Computed values

With r²SCAN, we obtain for HSeY (space group P63/mmc) an ε_misfit on Si(111) (best match with symmetry retained) of 0.1 %, a minimum matching area on Si(111) within 2% lattice mismatch of 13 Å², an in-plane strain for the best simple symmetry-conserving match to the silicon (111) substrate of 0.1 % and an epitaxial strain on Si(111) (best simple match) of 0.1 %.